First-principles data

r2SCAN predicts that Ca3(PO4)2 in P2_1/c has a hole self-trapping energy of 1.20 eV, an ε_STH − ε_VBM of 2.87 eV and a STH level depth on oxygen of 2.87 eV.